{"formula": "orthorhombic rubidium technetium fluoride RbTc2F11", "sg": "Ibam", "xc": "DFT-r2SCAN", "Tc–F nearest-neighbor distance [Å]": 1.85, "Rb–F nearest-neighbor distance [Å]": 2.93}
{"formula": "Ge2Ta2O8(SO4)", "sg": "Cc", "xc": "DFT-r2SCAN", "S–O nearest-neighbor distance [Å]": 1.45, "Ge–O nearest-neighbor distance [Å]": 1.72, "Ta–O nearest-neighbor distance [Å]": 1.86}
{"formula": "monoclinic rubidium gold gallium hydride Rb2AuGaH6", "sg": "Cm", "xc": "DFT-r2SCAN", "Ga–H nearest-neighbor distance [Å]": 1.58, "Au–H nearest-neighbor distance [Å]": 1.64, "Rb–H nearest-neighbor distance [Å]": 2.83}
{"formula": "RbCrGeSe3", "sg": "P21/m", "xc": "r²SCAN+rVV10", "Ge–Se nearest-neighbor distance [Å]": 2.43, "Cr–Se nearest-neighbor distance [Å]": 2.50, "Rb–Se nearest-neighbor distance [Å]": 3.39}
{"formula": "orthorhombic intermetallic NaBa5Pd2", "sg": "Immm", "xc": "DFT-r2SCAN", "Ba–Pd nearest-neighbor distance [Å]": 3.23, "Na–Ba nearest-neighbor distance [Å]": 4.17}
{"formula": "rhombohedral intermetallic Mg3Ni2In2", "sg": "R-3m", "xc": "DFT-r2SCAN", "Ni–In nearest-neighbor distance [Å]": 2.60, "Mg–Ni nearest-neighbor distance [Å]": 2.67, "nearest-neighbour Mg–Mg distance [Å]": 2.87}
{"formula": "orthorhombic intermetallic La2IrCu", "sg": "Amm2", "xc": "DFT-r2SCAN", "Ir–Cu nearest-neighbor distance [Å]": 2.75, "La–Cu nearest-neighbor distance [Å]": 3.01, "La–Ir nearest-neighbor distance [Å]": 3.06}
{"formula": "tetragonal intermetallic Pd8Cu", "sg": "I4/mmm", "xc": "DFT-r2SCAN", "nearest-neighbour Pd–Pd distance [Å]": 2.69, "Pd–Cu nearest-neighbor distance [Å]": 2.71}
{"formula": "CsPbLaO3", "sg": "P21/m", "xc": "r²SCAN+rVV10", "Pb–O nearest-neighbor distance [Å]": 2.22, "La–O nearest-neighbor distance [Å]": 2.41, "Cs–O nearest-neighbor distance [Å]": 3.02}
{"formula": "orthorhombic intermetallic SnBi3", "sg": "Pmm2", "xc": "r²SCAN+rVV10", "Sn–Bi nearest-neighbor distance [Å]": 3.03, "nearest-neighbour Bi–Bi distance [Å]": 3.04}
{"formula": "β-pentalithium aluminate", "xc": "DFT-r2SCAN", "Al–O nearest-neighbor distance [Å]": 1.76, "Li–O nearest-neighbor distance [Å]": 1.92}
{"formula": "triclinic C24H22O4", "sg": "P-1", "xc": "r²SCAN+rVV10", "C–H nearest-neighbor distance [Å]": 1.08, "C–O nearest-neighbor distance [Å]": 1.23, "nearest-neighbour C–C distance [Å]": 1.38}
{"formula": "CuCr(NH3)4O4", "sg": "C2/c", "xc": "r²SCAN+rVV10", "N–H nearest-neighbor distance [Å]": 1.02, "Cr–O nearest-neighbor distance [Å]": 1.64, "Cu–N nearest-neighbor distance [Å]": 2.00}
{"formula": "orthorhombic intermetallic Co5NiAl6", "sg": "Cmmm", "xc": "DFT-r2SCAN", "Co–Al nearest-neighbor distance [Å]": 2.44, "Ni–Al nearest-neighbor distance [Å]": 2.48}
{"formula": "Ba3Au5", "sg": "Cmcm", "xc": "DFT-r2SCAN", "nearest-neighbour Au–Au distance [Å]": 2.79, "Ba–Au nearest-neighbor distance [Å]": 3.37}
{"formula": "hexagonal intermetallic Au2Zn3Sn2", "sg": "P6_3/mmc", "xc": "DFT-r2SCAN", "nearest-neighbour Zn–Zn distance [Å]": 2.55, "Au–Zn nearest-neighbor distance [Å]": 2.59, "Au–Sn nearest-neighbor distance [Å]": 2.81}